r2SCAN+U+rVV10 shifted to the HSE06 gap predicts that K₂VCl₄F₂ [C2/m] has a refractive index at long wavelengths of 1.75, an electronic permittivity of 3.07, a refractive index at 589 nm of 1.80, a birefringence at long wavelengths of 0.092, a birefringence at 589 nm of 0.114 and a Abbe number of 21.
DFT-r2SCAN gives Hf₃CuN [Cmcm] a plasma frequency of 3.41 eV, a rms Fermi velocity of 3.40 ×10⁵ m/s, a resistivity times mean free path of 16.4 ×10⁻¹⁶ Ω m², a lowest plasma frequency of 2.75 eV, a highest plasma frequency of 4.42 eV and a resistivity times mean free path along best axis of 10.9 ×10⁻¹⁶ Ω m².
DFT-r2SCAN gives CaFe₄Sn₆ [Fmm2] a formation energy of 0.01 eV/atom.
DFT-r2SCAN gives YMg₅Rh₆ [Cmmm] a reflectance (450 nm) of 51 %, a reflectance (550 nm) of 56 %, a reflectance (633 nm) of 58 % and a reflectance (650 nm) of 58 %.
DFT-r2SCAN gives LaEu₂PdPt₂Pb₃ [Amm2] a formation energy of -0.87 eV/atom.
DFT-r2SCAN gives Cu2Mg7O9 [P-1] a bulk modulus of 162 GPa.
DFT-r2SCAN predicts that CaNi₂Al₃ [Cmcm] has an elastic constant (C44) of 72.5 GPa, an elastic constant (C55) of 59.0 GPa and an elastic constant (C66) of 34.4 GPa.
DFT-r2SCAN gives Ag₃BiO₄ [P4̄3n] a states at the Fermi level per eV per atom of its element (Ag 4d) of 0.51, a states at the Fermi level per eV per atom of its element (Bi 6s) of 0.016, a states at the Fermi level per eV per atom of its element (Bi 6p) of 0.060 and a states at the Fermi level per eV per atom of its element (O 2p) of 0.50.
DFT-r2SCAN gives SrPtZn2 [Cmcm] a calculated band gap with spin-orbit coupling of 0.00 eV.
DFT-r2SCAN predicts that HfPd₂Cu [Pmmn] has a states at Fermi level with spin-orbit coupling of 0.40 per eV per atom.
r2SCAN+U+rVV10 predicts that TlFe₂Br₆ [C2] has a mean Bader charge (Tl) of 0.72 e, a mean Bader charge (Fe) of 1.30 e and a mean Bader charge (Br) of -0.55 e.
DFT-HSE06 gives KMn₂O₄ [P1̄] a sizes of the largest moments within atomic spheres (Mn) of 3.30 μB.
DFT-r2SCAN gives Ta₃AsP₆O₂₄ [R3] a mean electron effective mass of 6.30 m_e.
r2SCAN shifted to the HSE06 gap gives TlCr₄VS₈ [Cm] a calculated onset above band gap of 0.01 eV, an onset of direct absorption at 10 per μm of 2.05 eV and an efficiency of an ideal solar cell 0.5 μm thick by direct absorption of 21.6 %.
DFT-r2SCAN predicts that Y₆TcO₁₂ [R3̄] has a net magnetic moment of 0.05 μB/atom.
DFT-r2SCAN predicts that Ca₃NiCu₈ [R3̄m] has a nearest neighbours (Cu–Cu) of 2.48 Å, a nearest neighbours (Ni–Cu) of 2.57 Å and a nearest neighbours (Ca–Cu) of 2.95 Å.
r2SCAN+rVV10 gives BaFe₂Se₃ [Pmc2₁] a net magnetic moment of 0.00 μB/atom.
DFT-r2SCAN predicts that MnPdPt₂ [I4/mmm] has an interband ε2 (3 eV) of 14 and an interband ε2 (5 eV) of 4.8.
DFT-r2SCAN gives Zr₂Zn₃Al [Fmmm] a resistivity times mean free path along worst axis of 21.2 ×10⁻¹⁶ Ω m².
DFT-r2SCAN predicts that Au₄Zn₂Ga [Cmcm] has a states at the Fermi level per eV per atom of its element (Au 5d) of 0.076, a states at the Fermi level per eV per atom of its element (Zn 3d) of 0.006, a states at the Fermi level per eV per atom of its element (Ga 4s) of 0.11 and a states at the Fermi level per eV per atom of its element (Ga 4p) of 0.41.
r2SCAN+rVV10 shifted to the HSE06 gap predicts that Li₂PaSe₃ [Immm] has a refractive index at 589 nm (along a) of 2.69, a refractive index at 589 nm (along b) of 2.60 and a refractive index at 589 nm (along c) of 2.55.
DFT-HSE06 predicts that C₆H₁₆Cl₂N₁₂O [Cmc2₁] has a calculated band gap with spin-orbit coupling of 5.64 eV.
r2SCAN+rVV10 gives CsKPdTe₂ [Imm2] a volume of 35.3 Å³/atom.
DFT-r2SCAN predicts that ScZr₂Co [Pnma] has a nearest neighbours (Zr–Co) of 2.51 Å and a nearest neighbours (Sc–Co) of 2.56 Å.